DFT results

formula & space group & system & functional & remark & result & lab value \\
\hline
C15 LaNi$_{2}$ & - & under biaxial strain of -4.5% in the (001) plane, other dimensions fixed & PET-OMAD-S (machine-learned potential) & - & E(ε) − E(0) 53.46 meV/atom; mean biaxial stress (tension positive) -13.57 GPa & - \\
TaNiSi & F$\bar{4}$3m & - & WC & - & electronic density of states near the Fermi level (within about 0.2 eV) 0.730 states/eV per atom; ⟨v$_{F}$⟩ 3.798 10⁵ m/s & - \\
InGaAlSb$_{3}$ & Cm & - & PET-OMAD-S+D3(BJ) (machine-learned potential) & without LO-TO splitting & ω$_{max}$(Γ) 319 cm^-1 & - \\
wurtzite CdSe & P63mc & at 4 GPa & r2SCAN0 & - & calculated E$_{g}$^dir 2.853 eV & CdSe (P63mc) at ambient pressure: band gap = 1.74 eV (300 K) \\
GaBCO & - & sheet, on the lattice of AlBCO & PBEsol & - & wavenumber of the lowest-lying optical phonon at the Brillouin zone centre (negative if imaginary) 118.3 cm^-1 & - \\
antiperovskite Fe3RhN & Pm-3m & +1% biaxial strain in the (001) plane & PBE & - & theoretical density 8.194 g/cm³; mean nearest-neighbour distance 2.085 Å; distance from iron to the closest atom in its first coordination shell 1.909 Å; longest Fe bond length in the first coordination shell 1.943 Å; ε$_{⊥}$ (normal to the (001) plane) -0.781 % & - \\
W$_{2}$Mo$_{2}$S$_{5}$Te$_{3}$ & Cm & ε$_{biax}$ = +1.5% in the (010) plane & PBE+D3(BJ) & - & cell volume per atom 21.4 A^3/atom & - \\
AuFe & R$\bar{3}$m & - & PBEsol & - & theoretical density 14.20 g/cm³; mean nearest-neighbour distance 2.733 Å; length of lattice vector a 2.777 Å; lattice parameter c 13.28 Å; average of the 12 shortest interatomic distances from the Au site 2.755 Å & - \\